crystal & symmetry & functional & result \\
\hline
tetragonal LiAlSe2 (lithium aluminum selenide) & No. 122 & r2SCAN+rVV10 & B$_{0}$ 42 GPa \\
Al$_{2}$MgSi$_{2}$(0001) surface & #164 & r2SCAN meta-GGA & surface energy γ 0.7 J m⁻² \\
LiNi7O8 & Cmmm & r2SCAN meta-GGA & D$_{calc}$ 6.38 g cm⁻³; energy above the lowest-energy combination of other phases -2 meV per atom; E$_{coh}$ 4.82 eV/atom \\
Nb$_{3}$P & #82 & r2SCAN meta-GGA & B$_{0}$ 205 GPa \\